Simulation summary

crystal & space group & system & method & remark & result \\
\hline
Al/Co-terminated CoAl(110) with one outermost Al atom replaced by Ru & - & - & rev-vdW-DF2 & this method missed its lab check on pure metals; magnetic, but relaxed without spin & substitution energy (Ru taken from solid Ru, Al returned to solid Al) 2.16 eV \\
reaction Ru(Me-amd)2(CO)2* + O* → Ru(Me-amd)2(CO)* + CO2* on Ru(10-15) & - & Me-amd: N,N'-dimethylacetamidinate & r²SCAN+rVV10//rev-vdW-DF2 & the same calculation in rev-vdW-DF2 missed its lab check; only an estimate, as no saddle converged & activation barrier from the separately adsorbed reactants 2.21 eV \\
anatase titanium dioxide & I4_1/amd & O vacancy defect next to a Mg atom occupying a Ti lattice site (v_O–Mg_Ti), global-minimum configuration found for each charge state & DFT-HSE06 & not checked against measurements & lowest principal value of the elastic dipole (positive if it expands the crystal) (charge 0) 3.7 eV; middle principal value of the elastic dipole (positive if it expands the crystal) (charge 0) 5.8 eV; highest principal value of the elastic dipole (positive if it expands the crystal) (charge 0) 10.4 eV \\
amorphous Ta2O5 substrate (OH coverage 4.7 nm⁻²) bearing the MoCl4* and Cl* fragments of MoCl5 in a relaxed configuration where Mo has pulled one O off the surface & - & reaction MoOCl4* + H2 → MoHCl4(OH)*, cell footprint 1.27 nm², gas pressure set to 10 Pa & transition-state theory on r²SCAN+rVV10 & not checked against measurements; a higher saddle may lie on the way; one patch of a glass that a learned potential made; the precursor's own reaction is doubtful; the reference surface relaxed to a lower form; the slab has a lower form; with estimated vibrations & log10 of the prefactor of the reaction from the adsorbed state in s⁻¹ (250 °C) 10.1; log10 of the rate constant of the reaction from the adsorbed state in s⁻¹ (250 °C) -7.3 \\
thermal ALD of Al3Sc on Al/Sc-terminated Al3Sc(111) from ScCp3, then Al(CH3)3, then H2 & - & doses: 10 Pa for 2 s then 100 Pa for 10 s then 100 Pa for 10 s, with 5 s purges & a mean-field microkinetic model on rev-vdW-DF2 (worse than guessing on published processes) & this model missed its lab check; the precursor already loosens a ligand as it lands; the model has no sink for the precursor's carbon, so any that stays limits growth; saturation is unsure, as dense layers rebuild the surface; growth, with solid C favoured; the co-reactant alone keeps depositing its own metal & net Al growth per cycle (400 °C) 2.4 atoms/nm²; net Sc growth per cycle (400 °C) 0.57 atoms/nm² \\
gaseous HfCl2(NH3) & - & name: amminedichlorohafnium & ωB97M-V//ωB97X-D3(BJ) & spin-contaminated & Hf 6s share of the orbital emptied by vertical ionization 45 %; Hf 5d share of the orbital emptied by vertical ionization 44 %; share of the orbital emptied by vertical ionization that lies outside the free atoms' occupied shells 6 %; root-mean-square radius of the orbital emptied by vertical ionization 1.8 Å \\
bare Si(100), with buckled dimers (p(2×2)) & - & S atom (bonded to 2 O) of intact adsorbed SO2, coverage 0.85 per nm² & HSE06 ΔSCF on r²SCAN+rVV10 geometries & its lab check passed, but had no case like this; less sure, as electrons probably drifted into a level that the hole pulls down & core-level S 2p3/2 binding energy (from the vacuum level of the adsorbate-free surface, calibrated to one measured line) 169.61 eV \\
Zn2SrGe2 & I4/mmm & r2SCAN-relaxed structure & PBEsol + Boltzmann transport with a constant mean free path & not checked against measurements & transverse orbital magnetoresistance Δρ/ρ (averaged over three axes, with field times mean free path at 100 T nm) 3.7 %; transverse orbital magnetoresistance Δρ/ρ (averaged over three axes, with field times mean free path at 1000 T nm) 89 %; longitudinal orbital magnetoresistance Δρ/ρ (averaged over three axes, with field times mean free path at 100 T nm) 1.9 %; longitudinal orbital magnetoresistance Δρ/ρ (averaged over three axes, with field times mean free path at 1000 T nm) 25 % \\
beta-silicon nitride & - & Y atom occupying a Si lattice site (Y_Si), M_tot = 1 μ_B at q = -2, M_tot = 0 μ_B at q = -3, metastable state at q = -2 & DFT-r2SCAN & one charge is never the lowest (negative U); such values missed their lab check & relaxation energy (charge -2, from the geometry of charge -3) 1.93 eV; Huang Rhys factor (charge -2, from the geometry of charge -3) 43; effective phonon energy (charge -2, along the -2/-3 configuration coordinate) 41 meV; relaxation energy (charge -3, from the geometry of charge -2) 1.57 eV; Huang Rhys factor (charge -3, from the geometry of charge -2) 38; effective phonon energy (charge -3, along the -2/-3 configuration coordinate) 38 meV \\
wurtzite gallium nitride & P6_3mc & Y atom occupying a Ga lattice site (Y_Ga), uncharged defects, concentration 1×10^20 cm^-3 & r²SCAN + T-matrix and Boltzmann transport & this method missed its lab check & mean phonon-defect scattering rate from the force-constant change alone (1 THz) 0.18 ns⁻¹; mean phonon-defect scattering rate from the force-constant change alone (1.5 THz) 0.99 ns⁻¹; mean phonon-defect scattering rate from the force-constant change alone (2 THz) 3.8 ns⁻¹; mean phonon-defect scattering rate from the force-constant change alone (3 THz) 49 ns⁻¹; mean phonon-defect scattering rate from the force-constant change alone (4 THz) 87 ns⁻¹; mean phonon-defect scattering rate from the force-constant change alone (6 THz) 22 ns⁻¹ \\
NbN & P-6m2 & Co on N's site & optB86b-vdW on r²SCAN geometries & not checked against measurements & solution energy (against bulk Co and N2) 7.38 eV \\
polar orthorhombic (Pca21) Hf0.5Zr0.5O2 with Gd on 6.25% of the cation sites and compensating vacancies on 1.56% of the O sites & - & (001) film at +3% biaxial strain, one quasi-random Hf15Zr15Gd2O63 cell, uniform polarization reversal with oxygen crossing the cation planes, through Pbcm & DFT (LDA) & not checked against measurements & switching barrier 138.6 meV per formula unit; energy of the reversed state relative to the start, with the dopants left in place 4.9 meV per formula unit; spontaneous polarization (half the charge switched along c) 68.5 μC/cm² \\
gaseous PtCl2(tmeda) & - & tmeda: tetramethylethylenediamine & ωB97M-V//PBE0-D3(BJ) & - & ground-state spin multiplicity 1 \\
Pca2_1 Hf0.5Zr0.5O2 (001) slab in vacuum (6 cation layers) & - & polar axis: c, ordering: alternate Hf/Zr planes, positive face: F⁻ added, negative face: O → F, count on each face: 1 per 26 Å² cell & HSE06 on r²SCAN+rVV10 geometries & not checked against measurements; rough, as the bare film leaves this phase & energy change from the bare film (per pair of charges put on the faces, taking up HF and giving off H2O, negative if favorable) -1.378 eV \\
adsorbed H2O on Si-terminated CoSi2(111) & - & - & rev-vdW-DF2 & this method missed its lab check & adsorption energy (negative if bound) -0.34 eV \\
ordered In0.125Al0.875N & Cm & interstitial Ru (Ru_i), ordered phase of the alloy & DD-RSH-CAM & this charge state isn't settled & distance from the Ru atom to its nearest neighbour, N (charge +3) 2.05 Å; distance from the Ru atom to its nearest neighbour, N (charge +2) 2.16 Å; distance from the Ru atom to its nearest neighbour, N (charge +1) 2.21 Å; distance from the Ru atom to its nearest neighbour, N (charge -1) 2.02 Å; distance from the Ru atom to its nearest neighbour, N (charge -2) 2.09 Å \\